First-principles data

Si–Si bond cleavage in the silicon cluster model SiF<sub>3</sub>-SiH<sub>3</sub> by HF<sub>2</sub>⁻ in the presence of NH<sub>4</sub>⁺ in aqueous solution, 1 M pre-complexed etchant, +3 explicit H2O, associative route, alternative to the lowest route found by ωB97M-V/SMD//B3LYP-D4 (remark: this method missed its lab check) → Gibbs energy barrier at 25 °C (largest rise from the reactants or any minimum reached first) 61.7 kJ/mol
aqueous H<sub>2</sub>O<sub>2</sub> oxidizing the Si-Si bond of the silicon model cluster Si(OH)<sub>3</sub>-Si(OH)<sub>3</sub>, stepwise oxidative pathway, 1 M etchant, 3 added explicit waters by ωB97M-V/C-PCM//B3LYP-D4 (remark: this method missed its lab check) → Gibbs energy barrier at 25 °C (largest rise from the reactants or any minimum reached first) 88.3 kJ/mol, log10 of the Eyring rate per bond in s⁻¹ (25 °C, 1 mol/L of etchant) -2.7
the aqueous oxidation of the Ge-H bond of Ge(SiH3)2(OH)-H (a cluster model of SiGe) by HO2⁻, 3 further explicit waters, etchant at 1 mol/L, an alternative to the lowest path found, multistep oxidation by LC-ωPBE-D3(BJ)/SMD//B3LYP-D4 (remark: this method missed its lab check; rough, as a constrained structure stands in for a saddle; ωB97M-V's barriers for Ge and SiGe are far above those from measured etch rates) → Gibbs energy barrier at 25 °C (largest rise from the reactants or any minimum reached first) 142.4 kJ/mol
Si–O bond cleavage in Si(CH<sub>2</sub>CH<sub>2</sub>CF<sub>3</sub>)(CH<sub>3</sub>)<sub>2</sub>-OSiH<sub>3</sub> (silylated oxide or low-k film cluster model) by HF<sub>2</sub>⁻ in aqueous solution, 3 additional explicit waters, etchant concentration 1 mol/L, direct mechanism with no adduct formation, alternative to the lowest-energy path located by ωB97M-V/C-PCM//B3LYP-D4 (remark: this method missed its lab check) → Gibbs energy barrier at 25 °C (largest rise from the reactants or any minimum reached first) 103.3 kJ/mol
Si–Si bond cleavage in the silicon cluster model SiF<sub>3</sub>-SiF<sub>3</sub> by OH⁻ in aqueous solution, 3 additional explicit H₂O, etchant at 1 mol L⁻¹, associative reaction path by PBE0-D3(BJ)/SMD//B3LYP-D4 (remark: this method missed its lab check) → Gibbs energy barrier at 25 °C (largest rise from the reactants or any minimum reached first) 47.3 kJ/mol, log10 of the Eyring rate per bond in s⁻¹ (25 °C, 1 mol/L of etchant) 4.5
wet-etch step in which aqueous F⁻ together with NH<sub>4</sub>⁺ breaks the Si-N bond of Si(CH<sub>3</sub>)<sub>2</sub>(NH<sub>2</sub>)-NHSiH<sub>3</sub> (cluster model for SiCN), explicit solvation by 3 extra waters, 1 molar etchant in preassociated form, associative channel by PBE0-D3(BJ)/SMD//B3LYP-D4 (remark: this method missed its lab check; ωB97M-V's Si-N barriers are far below those from measured etch rates) → Gibbs energy barrier at 25 °C (largest rise from the reactants or any minimum reached first) 63.0 kJ/mol, log10 of the Eyring rate per bond in s⁻¹ (25 °C, 1 mol/L of preassociated etchant) 1.7
hydrolysis of the Ge-Ge bond in Ge(OH)<sub>2</sub>F-GeH<sub>3</sub> (a cluster model of germanium) in aqueous solution, neat H₂O, associative path, 3 added explicit H₂O by ωB97M-V/SMD//B3LYP-D4 (remark: this method missed its lab check; ωB97M-V's barriers for Ge and SiGe are far above those from measured etch rates) → Gibbs energy barrier at 25 °C (largest rise from the reactants or any minimum reached first) 163.6 kJ/mol, log10 of the Eyring rate per bond in s⁻¹ (25 °C, in pure water) -15.9
B-O bond-breaking step in the etching of borosilicate glass by aqueous F⁻ (cluster model B(OH)<sub>2</sub>-OSi(OH)<sub>3</sub>), 2 additional explicit H₂O, etchant at 1 mol L⁻¹, associative reaction path by r2SCAN-D4/SMD//B3LYP-D4 (remark: this method missed its lab check) → Gibbs energy barrier at 25 °C (largest rise from the reactants or any minimum reached first) 68.1 kJ/mol, log10 of the Eyring rate per bond in s⁻¹ (25 °C, 1 mol/L of etchant) 0.9
the aqueous oxidation of the Ge-H bond of Ge(SiH3)(OH)2-H (a cluster model of SiGe) by H2O2, 3 further explicit waters, etchant at 1 mol/L, an alternative to the lowest path found, one-step oxidation by r2SCAN-D4/SMD//B3LYP-D4 (remark: this method missed its lab check; ωB97M-V's barriers for Ge and SiGe are far above those from measured etch rates) → Gibbs energy barrier at 25 °C (largest rise from the reactants or any minimum reached first) 79.3 kJ/mol
the aqueous cleavage of the Al-O bond of AlCl2(H2O)-OAl(OH)2(H2O) (a cluster model of Al2O3) by acid hydrolysis with H3O⁺, 3 further explicit waters, etchant at 1 mol/L, hydrolysis by ωB97M-V/SMD//B3LYP-D4 (remark: this method missed its lab check; the metal has fewer neighbors than in many solids, so may react far more easily than its film; the metal may hold too few waters; ωB97M-V's barriers on metals are below measured ones; forms with a further bridge, which can be much lower, were left out) → Gibbs energy barrier at 25 °C (largest rise from the reactants or any minimum reached first) 31.9 kJ/mol, log10 of the Eyring rate per bond in s⁻¹ (25 °C, 1 mol/L of etchant) 7.2
NH<sub>3</sub>-assisted aqueous hydrolysis of the Si-O bond in Si(OH)<sub>2</sub>-O of the strained-SiO<sub>2</sub> ring model Si(OH)<sub>2</sub>O(SiH<sub>2</sub>O), 3 additional explicit water molecules, 1 M etchant, associative pathway, not the lowest path found by PBE0-D3(BJ)/SMD//B3LYP-D4 (remark: this method missed its lab check) → Gibbs energy barrier at 25 °C (largest rise from the reactants or any minimum reached first) 21.7 kJ/mol
F⁻-induced Si–O bond scission in the SiO<sub>2</sub> model cluster SiF<sub>3</sub>-OSi(OH)<sub>3</sub> in water, 2 additional explicit H₂O, etchant at 1 mol L⁻¹, associative reaction path by r2SCAN-D4/SMD//B3LYP-D4 (remark: this method missed its lab check) → Gibbs energy barrier at 25 °C (largest rise from the reactants or any minimum reached first) 38.4 kJ/mol, log10 of the Eyring rate per bond in s⁻¹ (25 °C, 1 mol/L of etchant) 6.1
aqueous cleavage of the Si-Si bond of SiH(OH)-SiH2 in the ring SiH(OH)(SiH2)5 (a cluster model of amorphous silicon) by HF, 3 additional explicit H₂O, etchant at 1 mol L⁻¹, associative reaction path by r2SCAN-D4/SMD//B3LYP-D4 (remark: this method missed its lab check) → Gibbs energy barrier at 25 °C (largest rise from the reactants or any minimum reached first) 78.6 kJ/mol, log10 of the Eyring rate per bond in s⁻¹ (25 °C, 1 mol/L of etchant) -1.0
Si-N bond breaking by H2O (H<sub>3</sub>PO<sub>4</sub>-assisted, aqueous, Si3N4 cluster model Si(OH)<sub>3</sub>-NHSi(NH<sub>2</sub>)<sub>3</sub>), 3 additional explicit H₂O, etchant at 1 mol L⁻¹, associative reaction path by ωB97M-V/C-PCM//B3LYP-D4 (remark: this method missed its lab check; ωB97M-V's Si-N barriers are far below those from measured etch rates) → Gibbs energy barrier at 25 °C (largest rise from the reactants or any minimum reached first) 68.8 kJ/mol, log10 of the Eyring rate per bond in s⁻¹ (25 °C, 1 mol/L of etchant) 0.7
aqueous In-O scission with HF<sub>2</sub>⁻ as the etching species (InF<sub>2</sub>(H<sub>2</sub>O)-OIn(OH)<sub>2</sub>(H<sub>2</sub>O) cluster for In<sub>2</sub>O<sub>3</sub>), pathway with the entering group first bound to the metal, at 1 M etchant with 3 more explicit waters by ωB97M-V/SMD//B3LYP-D4 (remark: this method missed its lab check; the metal has fewer neighbors than in many solids, so may react far more easily than its film; the metal may hold too few waters; ωB97M-V's barriers on metals are below measured ones; forms with a further bridge, which can be much lower, were left out) → Gibbs energy barrier at 25 °C (largest rise from the reactants or any minimum reached first) 44.9 kJ/mol, log10 of the Eyring rate per bond in s⁻¹ (25 °C, 1 mol/L of etchant) 4.9
the aqueous cleavage of the Si-Si bond of SiH2F-SiH3 (a cluster model of silicon) by F⁻, 3 further explicit waters, etchant at 1 mol/L, associative path by ωB97M-V/C-PCM//B3LYP-D4 (remark: this method missed its lab check; rough, as its top isn't a saddle) → Gibbs energy barrier at 25 °C (largest rise from the reactants or any minimum reached first) 57.1 kJ/mol, log10 of the Eyring rate per bond in s⁻¹ (25 °C, 1 mol/L of etchant) 2.8
aqueous reaction SiF<sub>3</sub>-NHSiH<sub>3</sub> + F⁻ (Si–N cleavage, SiN_x cluster model), 6 additional explicit water molecules, 1 M etchant, associative pathway, not the lowest path found by LC-ωPBE-D3(BJ)/SMD//B3LYP-D4 (remark: this method missed its lab check; ωB97M-V's Si-N barriers are far below those from measured etch rates) → Gibbs energy barrier at 25 °C (largest rise from the reactants or any minimum reached first) 26.3 kJ/mol
the aqueous cleavage of the Ge-Sn bond of GeH2(OH)-SnH3 (a cluster model of GeSn) by F⁻, 3 further explicit waters, etchant at 1 mol/L, direct path with no adduct by ωB97M-V/C-PCM//B3LYP-D4 (remark: this method missed its lab check) → Gibbs energy barrier at 25 °C (largest rise from the reactants or any minimum reached first) 100.9 kJ/mol, log10 of the Eyring rate per bond in s⁻¹ (25 °C, 1 mol/L of etchant) -4.9
cleavage of the Si–O bond in the Ga silicate model cluster SiF<sub>3</sub>-OGa(OH)<sub>2</sub>(H<sub>2</sub>O) by aqueous OH⁻, 3 additional explicit H₂O, etchant at 1 mol L⁻¹, associative reaction path by LC-ωPBE-D3(BJ)/SMD//B3LYP-D4 (remark: this method missed its lab check; the vibrations don't confirm a saddle; the metal has fewer neighbors than in many solids, so may react far more easily than its film; the metal may hold too few waters; forms with a further bridge, which can be much lower, were left out) → Gibbs energy barrier at 25 °C (largest rise from the reactants or any minimum reached first) 36.0 kJ/mol, log10 of the Eyring rate per bond in s⁻¹ (25 °C, 1 mol/L of etchant) 6.5
aqueous-phase hydrolysis of the W-O linkage by water in the WO<sub>2</sub>(OH)-OWO<sub>2</sub>OH cluster representing WO<sub>3</sub>, neat H₂O, hydrolytic route, 2 added explicit H₂O by LC-ωPBE-D3(BJ)/SMD//B3LYP-D4 (remark: this method missed its lab check; rough, as its top isn't a saddle; the metal has fewer neighbors than in many solids, so may react far more easily than its film; the metal may hold too few waters; ωB97M-V's barriers on metals are below measured ones; forms with a further bridge, which can be much lower, were left out) → Gibbs energy barrier at 25 °C (largest rise from the reactants or any minimum reached first) 23.9 kJ/mol, log10 of the Eyring rate per bond in s⁻¹ (25 °C, in pure water) 8.6
reaction in which OH⁻, accompanied by N(CH<sub>3</sub>)<sub>4</sub>⁺, splits the Si–N bond of the silicon nitride model fragment Si(NHSiH<sub>3</sub>)(NH<sub>2</sub>)<sub>2</sub>-NH<sub>2</sub> in an aqueous medium, explicit solvation by 3 extra waters, 1 molar etchant in preassociated form, associative channel by ωB97M-V/SMD//B3LYP-D4 (remark: this method missed its lab check; ωB97M-V's Si-N barriers are far below those from measured etch rates) → Gibbs energy barrier at 25 °C (largest rise from the reactants or any minimum reached first) 67.8 kJ/mol, log10 of the Eyring rate per bond in s⁻¹ (25 °C, 1 mol/L of preassociated etchant) 0.9
the aqueous cleavage of the Si-N bond of SiF3-NHSi(CH3)3 (a cluster model of SiCN) by OH⁻, 3 further explicit waters, etchant at 1 mol/L, an alternative to the lowest path found, associative path by PBE0-D3(BJ)/SMD//B3LYP-D4 (remark: this method missed its lab check; ωB97M-V's Si-N barriers are far below those from measured etch rates) → Gibbs energy barrier at 25 °C (largest rise from the reactants or any minimum reached first) 52.2 kJ/mol
aqueous oxidation of the Si-H bond of Si(CH3)3-H (a cluster model of hydrogen-rich SiC or SiCO) by peracetic acid, oxidation by a one-step mechanism, 1 mol dm⁻³ etchant, 3 explicit water molecules added by ωB97M-V/SMD//B3LYP-D4 (remark: this method missed its lab check; B3LYP-D4 and ωB97M-V disagree, so the saddle may be misplaced; probably too high, as this functional overestimates saddles with a long O-O bond) → Gibbs energy barrier at 25 °C (largest rise from the reactants or any minimum reached first) 128.0 kJ/mol, log10 of the Eyring rate per bond in s⁻¹ (25 °C, 1 mol/L of etchant) -9.6, log10 of the second-order Eyring rate constant per bond in L mol⁻¹ s⁻¹ (25 °C, dilute limit) -9.6
HF attack on a Si(OH)<sub>2</sub>F-OSi(OH)<sub>3</sub> cluster representing SiO<sub>2</sub> with Si–O bond rupture in aqueous medium, 2 additional explicit water molecules, 1 M etchant, associative pathway, not the lowest path found by DLPNO-CCSD(T)/CBS//B3LYP-D4 plus ωB97M-V/SMD solvation (remark: this method missed its lab check) → Gibbs energy barrier at 25 °C (largest rise from the reactants or any minimum reached first) 53.3 kJ/mol
the aqueous cleavage of the Si-O bond of Si(OH)3-OSi(CH3)3 (a cluster model of a silylated oxide or low-k film) by F⁻, 3 further explicit waters, etchant at 1 mol/L, associative path by ωB97M-V/SMD//B3LYP-D4 (remark: this method missed its lab check) → Gibbs energy barrier at 25 °C (largest rise from the reactants or any minimum reached first) 75.6 kJ/mol, log10 of the Eyring rate per bond in s⁻¹ (25 °C, 1 mol/L of etchant) -0.4, log10 of the second-order Eyring rate constant per bond in L mol⁻¹ s⁻¹ (25 °C, dilute limit) -0.4
OH⁻(aq) cleaving the Ge-Ge bond of Ge(OH)-Ge at a corner of a ten-atom germanium cluster capped with H modelling a (111) surface, 3 extra explicit H2O, [etchant] = 1 M, direct route, no adduct by PBE0-D3(BJ)/SMD//B3LYP-D4 (remark: this method missed its lab check; ωB97M-V's barriers for Ge and SiGe are far above those from measured etch rates) → Gibbs energy barrier at 25 °C (largest rise from the reactants or any minimum reached first) 92.5 kJ/mol, log10 of the Eyring rate per bond in s⁻¹ (25 °C, 1 mol/L of etchant) -3.4
aqueous cleavage of the Si-N bond of Si(SiH3)2(NH2)-NHSiH3 (a cluster model of silicon-rich nitride) by water, neat H₂O, associative path, 3 added explicit H₂O by r2SCAN-D4/SMD//B3LYP-D4 (remark: this method missed its lab check; ωB97M-V's Si-N barriers are far below those from measured etch rates) → Gibbs energy barrier at 25 °C (largest rise from the reactants or any minimum reached first) 64.0 kJ/mol, log10 of the Eyring rate per bond in s⁻¹ (25 °C, in pure water) 1.6
reaction in water in which HF, acting with H<sub>3</sub>PO<sub>4</sub>, cleaves the Si–O bond of a Si(OSiH<sub>3</sub>)<sub>2</sub>(OH)-OH cluster used to model SiO<sub>2</sub>, explicit solvation by 3 extra waters, 1 molar etchant in preassociated form, associative channel by ωB97M-V/C-PCM//B3LYP-D4 (remark: this method missed its lab check) → Gibbs energy barrier at 25 °C (largest rise from the reactants or any minimum reached first) 66.9 kJ/mol, log10 of the Eyring rate per bond in s⁻¹ (25 °C, 1 mol/L of preassociated etchant) 1.1
aqueous cleavage of the Si-As bond of SiF3-AsH2 (a cluster model of arsenic-doped silicon) by HF, 3 additional explicit H₂O, etchant at 1 mol L⁻¹, associative reaction path by PBE0-D3(BJ)/SMD//B3LYP-D4 (remark: this method missed its lab check) → Gibbs energy barrier at 25 °C (largest rise from the reactants or any minimum reached first) 49.9 kJ/mol, log10 of the Eyring rate per bond in s⁻¹ (25 °C, 1 mol/L of etchant) 4.1
Si–Si bond oxidation by ClO⁻ in water at a SiF<sub>2</sub>-Si edge site of the H-capped Si10 cage cluster modeling Si(100), pathway other than the lowest located, oxidation via two or more elementary steps, 3 additional waters treated explicitly, 1 molar etchant by LC-ωPBE-D3(BJ)/SMD//B3LYP-D4 (remark: this method missed its lab check; rough, as a constrained structure stands in for a saddle; only the oxidant's O transfer was searched, and its Cl transfer may be much faster) → Gibbs energy barrier at 25 °C (largest rise from the reactants or any minimum reached first) 43.6 kJ/mol
wet-etch reaction in which aqueous NH<sub>2</sub>O⁻ breaks the Si-Si bond of silicon modeled as a SiH<sub>2</sub>F-SiH<sub>3</sub> cluster, 3 additional explicit H₂O, etchant at 1 mol L⁻¹, associative reaction path by LC-ωPBE-D3(BJ)/SMD//B3LYP-D4 (remark: this method missed its lab check; rough, as its top isn't a saddle) → Gibbs energy barrier at 25 °C (largest rise from the reactants or any minimum reached first, even off the path) 74.1 kJ/mol, log10 of the Eyring rate per bond in s⁻¹ (25 °C, 1 mol/L of etchant) -0.2
aqueous oxidation of the Si-Si bond of Si(SiH<sub>3</sub>)<sub>2</sub>(OH)-SiH<sub>3</sub> (a silicon cluster model) by H<sub>2</sub>O<sub>2</sub> with H<sub>3</sub>O⁺, 3 extra explicit water molecules, etchant 1 M with components pre-complexed, non-lowest alternative, multi-step oxidation by ωB97M-V/SMD//B3LYP-D4 (remark: this method missed its lab check) → Gibbs energy barrier at 25 °C (largest rise from the reactants or any minimum reached first) 123.4 kJ/mol